Computed values

According to HSE06+D3(BJ)-ATM, the (11-20) IGZO surface (R3m, #160) (slab thickness = 5.0 Å) has an electron affinity of 4.21 eV.
At the GGA-PBE level, the (010) ordered Cd0.2Hg0.8Se0.8Te0.2 surface (Imm2, #44) (slab thickness = 9.0 Å) shows an electron affinity of 4.68 eV.
According to optB88-vdW, a 2D form of 3R-tungsten disulphide (2 monolayers) (remark: doubtful) has an electron affinity of 4.07 eV.
According to GGA-PBEsol, a (001) slab of lithium hexafluoroplatinate(IV) (P42/mnm, #136) (slab thickness = 13.7 Å) has an electron affinity of 4.61 eV.